Computed values

Crystal  Symmetry  System  Functional  Remark  Result
hydroxylated β-Ga2O3(010), with 5.8 terminal OH and 5.8 bridging OH per nm²  -  reaction O-H* + Ta(NMe2)5 → O-Ta(NMe2)4* + HNMe2 (first ligand exchange), 1.37 nm² cell  rev-vdW-DF2//r2SCAN+rVV10  r2SCAN+rVV10 missed its lab check on barriers; other bonds change too; the path ends above the lowest product, and the step's own rise may be far lower  overall kinetic barrier for reaction and desorption (largest cumulative climb between any state and a later one) 0.50 eV
rutile TiO2  -  substitutional iridium impurity at the titanium site (IrTi), charge 0, spin 1/2, about C2h symmetry, nucleus: Ti with 6 O at 1.92 to 1.99 Å, 3.59 Å from the atom with the most spin, mean of 4 alike  hybrid DFT (HSE06)  hardly checked against measurements for such a metal  principal value of A(⁴⁷Ti) with the smallest magnitude 0.25 MHz; intermediate-magnitude principal value of the ⁴⁷Ti hyperfine tensor 0.51 MHz; ⁴⁷Ti principal hyperfine coupling constant (largest in magnitude) 0.72 MHz; core contribution to A_iso(⁴⁷Ti) 0.18 MHz
gas-phase formation of Sn(SiH3)(CH3)3 and SiH3CH3 from Sn(CH3)4 and Si2H6 by silylation  -  -  CCSD(T)//ωB97X-D3(BJ)  not checked against measurements; its basis overbinds saddles with such heavy atoms, so the barrier is probably too low  298 K activation enthalpy for the singlet channel measured from the separated-reactant asymptote 280.1 kJ mol⁻¹
HfS2(P-3m1):Cl_S 2.08%, 6.2×10²⁰ cm⁻³  -  bulk layered crystal, periodic array of neutral dopants, at the undoped r2SCAN+rVV10 lattice, no spin-orbit coupling  HSE06 on r2SCAN+rVV10 geometries  not checked against measurements  n/ND 1; computed undoped band-gap energy Eg0 1.855 eV
reaction Rh(acac)(cod)* → Rh(acac)* + cod* on Rh(211) precovered with 5.6 Al per nm²  -  1.78 nm² cell, acac: acetylacetonate, cod: 1,5-cyclooctadiene  harmonic transition-state theory on optB88-vdW//rev-vdW-DF2  the same calculation in rev-vdW-DF2 missed its lab check on clean surfaces' barriers; it may split as it lands; may be too fast, as any rise to the separated fragments isn't counted  log10(k1/s⁻¹), forward step, T = 200 °C 4.4; log10(k1/s⁻¹), forward step, T = 300 °C 6.1; log10(k1/s⁻¹), forward step, T = 400 °C 7.2
Ge(111) with one Cl bonded to every outermost Ge atom  -  etch step (*Ge)3GeCl + Cl(g) → (*Ge)2GeCl2 + *Ge• (Cl• breaking the Ge-Ge back bond), 1.25 nm² cell  RPBE//r2SCAN+rVV10  r2SCAN+rVV10 missed its lab check on barriers; a barrierless path may exist; a lower path may exist; its electronic state is in doubt; semilocal DFT tends to lower or remove radicals' barriers; the saddle may be that of another motion  forward activation barrier starting from the adsorbed reactant 0.56 eV
gas-phase ligand exchange Ti(CH3)2Cp2 + AlH3 → TiH(CH3)2Cp + AlH2Cp  -  -  transition-state theory with Eckart tunneling on ωB97M-V//ωB97X-D3(BJ)  not checked against measurements  log₁₀ of the second-order rate constant (cm³ molecule⁻¹ s⁻¹) in the infinite-pressure limit at 100 °C -20.2; log₁₀ of the second-order rate constant (cm³ molecule⁻¹ s⁻¹) in the infinite-pressure limit at 200 °C -18.9; log₁₀ of the second-order rate constant (cm³ molecule⁻¹ s⁻¹) in the infinite-pressure limit at 300 °C -18.0; log₁₀ of the second-order rate constant (cm³ molecule⁻¹ s⁻¹) in the infinite-pressure limit at 400 °C -17.4
SiMe3(NMe2) adsorbed on bare amorphous Al2O3  -  coverage 0.90 per nm², reacted: split into SiC4H12N (on Al and O) and CH3 (on Al), 1 Si-C bond opened  r2SCAN+rVV10  not checked against measurements; one small patch, and a learned potential made the glass; other products may be lower  ΔE_ads, reactive, from the gas phase (exothermic < 0) -2.56 eV
MgZnO2 (Pmc2₁) with 6.25% W substitution for Mg (1.3×10²¹ cm⁻³)  -  ordered alloy, periodic array of neutral dopants, at the undoped r2SCAN lattice, site symmetry m, no spin-orbit coupling  HSE06 on r2SCAN geometries  not checked against measurements; another form is close in energy, and other methods may prefer it  computed average energy above Ev of the dopant-induced gap band in the minority-spin channel 3.36 eV; computed E_bottom(in-gap impurity band, minority spin) − E_VBM 3.01 eV; computed top of the minority-spin in-gap impurity band relative to the VBM 3.44 eV; occupation of the minority-spin impurity band in the band gap 100 %; percentage tungsten character of the dopant-induced in-gap band in the minority spin channel 27 %; contribution of the atoms neighboring W to the minority-spin in-gap impurity band 16 %
an In vacancy near the interface of Al2O3 on In0.5Ga0.5As(110)  -  2.6 Å into the In0.5Ga0.5As from interface 2, the lower (110) face of In0.5Ga0.5As against Al2O3, at a site bonded to 4 As  hybrid DFT (HSE06)  one site in one model; one charge is only metastable; the defect moves or rebonds away from this site; includes a wider rearrangement of the stack; this method missed its lab check  defect transition level (+1/0) above EV of In0.5Ga0.5As 0.89 eV; energy from the +1/0 defect transition level up to the In0.5Ga0.5As CBM -0.37 eV; (+1/0) charge transition level above the VBM of amorphous Al2O3 4.19 eV; trap level (+1/0) below EC of a-Al2O3 1.25 eV
reaction Ni(iPr-amd)2* → Ni(CH3CH(CH3)NC(CH3)NC(CH3)CH3)(iPr-amd)* + H* on Al-terminated Ni2Al3(10-11)  -  iPr-amd: N,N'-diisopropylacetamidinate  r2SCAN+rVV10//rev-vdW-DF2  the same calculation in rev-vdW-DF2 missed its lab check; the barrier may be far too high, as the path may not begin at the reactant's lowest pose  activation energy (Ea) relative to the adsorbed reactant state 1.63 eV; apparent activation barrier, referenced to the gas-phase reactant -3.62 eV
substitutional Ti_Si at the coincidence-site interface of C54-structure TiSi2(001) with WC-structured TaN(0001) terminated by Ta  -  substituting for Si 1.3 Å from the interface plane, one antisite atom per 1.38 nm², matched at 7:19 surface cells, rotated by 4.2°, TaN strained by -1.2% and -1.8%, with a the shortest axis and c the longest  DFT (r2SCAN)  not checked against measurements; an idealized interface, with no sites tried inside the TaN; may depend strongly on the coverage; the host has moments that may be an artifact; the antisite atom relaxes over 1 Å off that site  E_seg vs. substitutional solute in bulk TiSi2 (E_seg < 0: segregation favored) -1.00 eV
4H-SiC  -  scandium–hydrogen complex (Sc(Si)–H(i)), on the quasi-cubic site of Si, net spin 1 μB at charge -1 and 0 μB at charge -2, in a metastable form at charge -1  HSE06 + one-dimensional multiphonon theory  one charge is never the lowest (negative U); such values missed their lab check badly, and real capture can be far faster  electron capture cross-section σn at room temperature via direct multiphonon emission, defect charge q = -1 before capture 3.5e-20 cm²; electron capture cross-section σn at 150 K via direct multiphonon emission, defect charge q = -1 before capture 2.7e-21 cm²; electron capture cross-section σn at 450 K via direct multiphonon emission, defect charge q = -1 before capture 2.3e-19 cm²; direct multiphonon rate coefficient for electron capture at room temperature into the defect with initial charge q = -1 6.9e-13 cm³/s; activation energy of the electron capture cross-section near 300 K, charge state -1 0.11 eV
HfO2/SiO2 (IL)/Si(001)  -  Si atom (bonded to 1 H at 1.50 Å, 2 O at 1.63 to 1.65 Å and 1 Si at 2.41 Å; bonded to the added H; 0.4 Å into the amorphous SiO2 from the Si/SiO2 interface at the channel's upper face) at interstitial H (charge -1; 1.4 Å into the amorphous SiO2 from the Si/SiO2 interface at the channel's upper face) in a stack  PBEsol ΔSCF on HSE06 geometries  atoms' shifts narrowly missed their lab check; one small model of the interface; the frozen core made Si's shifts 12% too large in test molecules  Si 2p core-level shift relative to the same atom in the defect-free structure -0.30 eV; ΔEB^initial(Si 2p) vs. the same atom without the defect -0.54 eV; final-state contribution to the Si 2p core-level shift relative to the same atom without the defect 0.24 eV
homogeneous gas reaction SiH2I2 + SiF2 → SiHF2SiHI2 (bond insertion)  -  -  PBE0-D3(BJ)//ωB97X-D3(BJ)  the same calculation in ωB97M-V missed its lab check on activation energies  298 K activation enthalpy for the singlet channel measured from the separated-reactant asymptote 77.9 kJ mol⁻¹
a bilayer of SnSSe (Se-Sn-S from the bottom) on HfSe2 sliding from AbC AcB to AbC BaC stacking  -  sites lettered from the bottom, anions in capitals, strained to a common lattice  DFT (LDA)  not checked against measurements  maximum interlayer shear stress for sliding out of AbC AcB stacking 483 MPa
gas-phase protonolysis of MeCpPtMe3 by CH3CH2OH, giving Pt(CH3CH2O)(CH3)3 and MeCpH  -  MeCpH: 1-methylcyclopentadiene  transition-state theory with Eckart tunneling on ωB97M-V//ωB97X-D3(BJ)  this method missed its lab check on rates  log10 P_rxn (per collision, T = 100 °C, high-pressure limit) -19.8; log10 P_rxn (per collision, T = 200 °C, high-pressure limit) -16.3; log10 P_rxn (per collision, T = 300 °C, high-pressure limit) -14.5; log10 P_rxn (per collision, T = 400 °C, high-pressure limit) -13.3
monoclinic ZrO2  P21/c  substitutional niobium impurity at the zirconium site (NbZr), net spin 1 μB at charge 0 and 2 μB at charge -1  DFT (r2SCAN)  the host also self-traps holes; such values missed their lab check  0 K emission peak width (FWHM) for capture of a VBM hole by the -1 charge state 0.52 eV
Ruddlesden-Popper Ba3Hf2O7  -  (001) film at -2% biaxial strain, space group Ccce  HSE06 on r2SCAN+rVV10 geometries  not checked against measurements; its symmetry isn't settled  computed band gap 5.20 eV
gaseous MgCpBr  -  name: bromo(cyclopentadienyl)magnesium  G0W0@ωB97X-D3(BJ)//ωB97X-D3(BJ)  -  vertical ionization energy from occupied level 1 (counted from the HOMO, degenerate levels as one) 9.3 eV
bare MgO(100)  -  one impact of a neutral 25 eV Ar atom, incident along the normal, on a line that passes 1.09 Å from O at the top and 1.11 Å from Mg at the top, slab at 0 K  r2SCAN molecular dynamics  not checked against measurements; the total energy wasn't well conserved; one trajectory, not a mean  reflected Ar kinetic energy 6.93 eV; retained energy fraction of reflected Ar 27.7 %
Si(111) with one Br bonded to every outermost Si atom  -  etch step (*Si)3SiBr + Cl(g) → Si-Cl-Si, with the radical bridging the two atoms whose bond has parted (Cl• breaking the Si-Si back bond), 1.15 nm² cell  r2SCAN+rVV10  not checked against measurements; its electronic state is in doubt; without the halogen atom's spin-orbit coupling  reaction energy from the separated reactants to the product 0.50 eV
bixbyite In2O3  Ia-3  substitutional silver impurity at the indium site (AgIn), on the In site with 6 O neighbours at a mean 2.18 Å, net spin 0 μB at charge +2 and 1 μB at charge +1  HISS + one-dimensional multiphonon theory with HSE06 coupling  a lower electronic state was found; from an extrapolated curve; other routes probably dominate; depends on where the coupling is taken; such values missed their lab check badly, and real capture can be far faster  electron capture cross-section σn at room temperature via direct multiphonon emission, defect charge q = +2 before capture 6.2e-22 cm²
hydroxylated hexagonal La2O3(0001), with 10.0 OH per nm²  -  surface O atom (bonded to O and 3 La; 2.6 Å below the adsorbate-free surface's top heavy atom) beside reacted Cl2 (split into 2 × Cl (on La)), coverage 0.83 per nm²  HSE06 ΔSCF on r2SCAN+rVV10 geometries  its lab check passed, but had no case like this; one of several forms of this termination; the surface is metastable, as it has a lower form; the substrate's O line converged slowly; other products may be lower; a little less sure, as it converged slowly  O 1s binding energy shift relative to the substrate peak 2.89 eV